r2SCAN+rVV10 predicts that orthorhombic Rb₃Zn₃H₂F₇ [#47] has a total magnetic moment per atom of 0.0 μB/atom. r²SCAN predicts that orthorhombic FeRhIr₄ [#65] has a maximum local magnetic moment of 3.23 μ_B, a saturation magnetization of 0.00 T, a Fermi-level spin polarization magnitude of 0.0 % and an energy by which FM order is favored over the best competing order of -77 meV per magnetic atom. phonons alone in r2SCAN, at 300 K gives orthorhombic ThB₂C [#51] an electron λ_mfp (300 K, r2SCAN) of 15.5 nm. r2SCAN+rVV10 gives KMn2AsSe [I4mm] a total magnetic moment per atom of 0.0 μB/atom. r²SCAN gives rhombohedral Na₂Mg₁₁Ga₆ [#166] a total magnetic moment per atom of 0.0 μB/atom. HSE gives RbScPb [P4/nmm] a theoretical VBM–CBM gap of 1.1 eV. linear response in PBEsol predicts that tetragonal NaSn [#123] has a λ_ep of 0.66. r²SCAN predicts that tetragonal AgAlTe₂ (silver aluminum telluride) [#122] (temperature: 300) has a four-phonon contribution to the total scattering rate of heat-carrying phonons at 300 K (BTE, r2SCAN) of 24 % and a thermal-conductivity-weighted median phonon mean free path at 300 K from r2SCAN BTE calculations of 66.0 nm. r²SCAN gives tetragonal NaWO₂N [#99] a theoretical VBM–CBM gap of 1.1 eV. GGA-PBEsol predicts that tetragonal BaPt₂P₂ [#139] (wavelength: 633, thickness: 10) has a smallest principal plasma frequency ħω_p of 3.80 eV, an optical reflectivity at a wavelength of 633 nm of 30 %, a negative of the ratio of the real to the imaginary part of the permittivity at 633 nm of 0.00, a lightness in CIE L*a*b* colour space of 62, an a* of -2 and a b* value of 2. r²SCAN gives double perovskite Ba₂InSbO₆ a volume of 14 Å^3/atom. In the lab, TlGaSe2 (C2/c) shows a band gap of 1.93 eV (indirect). HSE predicts that tetragonal TlGaSe₂ (thallium gallium diselenide) [#140] has a theoretical VBM–CBM gap of 1.0 eV. r2SCAN+rVV10 predicts that NiTa2Te5 [Cmcm] has a crystallographic density D_x of 8.18 g/cc, a decomposition energy (negative if stable) of -2 meV per atom, an atomization energy per atom of 4.67 eV per atom and a D(E_F) of 0.22 per eV per atom. r2SCAN+rVV10 predicts that cubic CsRbCl₂ [#225] has a heat of formation of -2.3 eV per atom. HSE gives gamma-NH4Br [P4/nmm] a theoretical VBM–CBM gap of 5.6 eV. GGA-PBEsol predicts that orthorhombic Cs₃AgTe₂ [#63] (element: Cs) has a PBEsol ω_min over optical phonons at Γ and cell-doubling phonons of -15 cm⁻¹. r2SCAN+rVV10 predicts that CsTlO [P3m1] has a total magnetic moment per atom of 0.0 μB/atom. Boltzmann equation in r2SCAN+U gives rhombohedral MgNiF₆ [#148] a κ_l,avg (300 K, phonon BTE, r2SCAN) of 10.48 W/(m K). r²SCAN gives cubic PdHgPb [#216] a solar-weighted absorptance of a planar surface of 26 %, a negative of the ratio of the real to the imaginary part of the permittivity at 633 nm of 1.30, an optical reflectivity at a wavelength of 633 nm of 78 % and a daylight transmittance at a film thickness of 10 nm of 29 %. r²SCAN predicts that cubic Cs₂CaSnF₆ [#225] has a crystallographic density D_x of 4.51 g/cc and an atomization energy per atom of 4.35 eV per atom. r²SCAN gives rhombohedral BaZnOTe [#160] a heat of formation of -1.8 eV per atom. r2SCAN+rVV10 predicts that tetragonal PtPoI [#131] has a crystallographic density D_x of 9.53 g/cc, a decomposition energy (negative if stable) of -16 meV per atom, an atomization energy per atom of 3.62 eV per atom and a D(E_F) of 0.29 per eV per atom. phonons alone in r2SCAN, at 300 K gives Y2NiSb4 [P-4m2] an electron λ_mfp (300 K, r2SCAN) of 7.2 nm. r²SCAN predicts that cubic ZrSnF₆ [#225] has a heat of formation of -3.4 eV per atom.